First-principles data

PET-OMat-S (machine-learned potential) predicts that TaRuNiCu (Pmmm, no. 47) has a K_0 of 218 GPa.
DFT (r2SCAN) gives AlGaN₂ (P4/mmm, no. 123) (superlattice with 1/1 periodicity) a cell volume per atom of 8.8 Å³ per atom.
hybrid DFT (HSE06) predicts that In₂SeS (Pmn2₁, no. 31) has a calculated direct gap E_g,dir of 2.268 eV.
DFT (r2SCAN) predicts that In2GaP3 (I-4m2) (at 2 GPa) has a volumetric strain of -2.549 %.
DFT (r2SCAN) predicts that Cs₂MoO₂S₂ (C2/c, no. 15) (remark: without LO-TO splitting) has a highest phonon wavenumber at q = 0 (without LO–TO splitting) of 884 cm^-1.
HISS gives Ta3Pb (Cmcm) a cell volume per atom of 18.9 Å³ per atom.
DFT (PBEsol) gives Mg₃ZnO₄ (Pmmm, no. 47) (uniaxial strain ∥ [010]: -3%) a cell volume per atom of 9.3 Å³ per atom.
PET-OMat-S (machine-learned potential) gives ZrPdTe₄ (P3̄m1, no. 164) a K_0 of 30 GPa.